DFT results

With r2SCAN+rVV10, we obtain for the (010) facet of BaAl4Se7 (space group Pc, no. 7) (outermost layer Se (out of 3 Se), subsurface Se) a surface energy of 0.6 J/m2.
Calculations on the (011) facet of Pb2CrF7 (space group P21/c, no. 14) (outermost layer F, subsurface F, F, Cr, F, Pb and F, from the bulk band edges) with HSE06 yield an electron affinity of 3.2 eV.